orthorhombic potassium scandium niobium oxide KScNb2O6 (space group Amm2, no. 38)
functional: MACE-MPA-0 (machine-learned potential)
shear modulus (VRH average): 54.85 GPa
VRH-averaged elastic modulus E: 145.2 GPa
polycrystalline Poisson's ratio ν (Hill average): 0.324
longitudinal wave speed c_L in a polycrystal: 6.837 km s⁻¹
shear sound speed (polycrystalline): 3.490 km s⁻¹
θ_D from the mean sound velocity: 489.0 K

zinc-blende ZnSe (space group F-43m), +3.6% biaxial strain in the (001) plane, other dimensions held
functional: PBEsol
reciprocal of the direction-averaged inverse hole effective mass: 0.191 m_0
strain-induced change in total energy: 22.75 meV atom⁻¹
⟨σ_∥⟩ (tension positive): 4.354 GPa
observed: unstrained ZnSe (zincblende, F-43m): hole mass = 0.6 m_e